Computed values

When Zr-site Au in monoclinic zirconia is calculated with r2SCAN with HSE06 band edges (remark: spin-orbit coupling matters here, and is left out; less sure for a partly filled d or f shell; a charge may not be stable; the host's gap may be too narrow), the E(1−/2−) - E_VBM is 3.31 eV, the E_CBM - E(1−/2−) is 1.90 eV, the E(2−/3−) - E_VBM is 3.37 eV and the E_CBM - E(2−/3−) is 1.84 eV.